{"compound": "FrPdF3", "space_group": "R-3m", "method": "hybrid DFT (HSE06)", "theoretical energy band gap [eV]": 3.73}